cubic ScHfRh2 (space group Fm-3m, #225) | r²SCAN | density 10.54 g/cm³ | energy above competing phases 22 meV/atom | cohesive energy 6.31 eV/atom | states at Fermi level 0.78 per eV per atom
Sc4SiN3 (space group P63/mmc) | r²SCAN | density 3.94 g/cm³ | energy above competing phases 70 meV/atom | cohesive energy 6.17 eV/atom | states at Fermi level 0.14 per eV per atom
rhombohedral tricalcium tungstate (space group R-3, #148) | r²SCAN | density 4.79 g/cm³ | energy above competing phases -54 meV/atom | cohesive energy 6.19 eV/atom
Ba2CuGeSi2 (space group Pmm2) | r²SCAN+rVV10 | density 5.11 g/cm³ | energy above competing phases 42 meV/atom | cohesive energy 4.22 eV/atom | states at Fermi level 0.42 per eV per atom
orthorhombic Ta2NbPt3 (space group Pmma, #51) | r²SCAN | density 17.82 g/cm³ | energy above competing phases 4 meV/atom | cohesive energy 7.26 eV/atom | states at Fermi level 0.47 per eV per atom
CuBe2GaS4 (space group I-42m) | r²SCAN | density 3.53 g/cm³ | energy above competing phases 27 meV/atom | cohesive energy 4.21 eV/atom
tetragonal Hg2SnSiP4 (space group I-4, #82) | r²SCAN | density 6.00 g/cm³ | energy above competing phases 16 meV/atom | cohesive energy 2.86 eV/atom
Zr2PbC MAX phase | r²SCAN | density 8.93 g/cm³ | energy above competing phases -37 meV/atom | cohesive energy 6.25 eV/atom | states at Fermi level 0.41 per eV per atom [expt.: density = 9.2 g/cm³ (M2AX (211 MAX phase), theoretical density from lattice parameters)]
hexagonal CaIn2 (space group P6_3/mmc, #194) | r²SCAN | density 5.53 g/cm³ | energy above competing phases -120 meV/atom | cohesive energy 2.89 eV/atom | states at Fermi level 0.13 per eV per atom
rhombohedral KGdS2 (space group R-3m, #166) | r²SCAN | density 4.08 g/cm³ | energy above competing phases -201 meV/atom | cohesive energy 4.84 eV/atom
rhombohedral Ca3Ag4 (space group R-3, #148) | GGA-PBEsol | density 5.58 g/cm³ | energy above competing phases 26 meV/atom | states at Fermi level 0.43 per eV per atom
trigonal MgHgSeS (space group P3m1, #156) | r²SCAN+rVV10 | density 5.43 g/cm³ | energy above competing phases 99 meV/atom | cohesive energy 2.96 eV/atom